With PBE, we obtain for an isolated sheet of WTi2SSe5 an energy of mixing from Ti3SSe5 and W3SSe5 as such sheets of 37.66 meV/atom.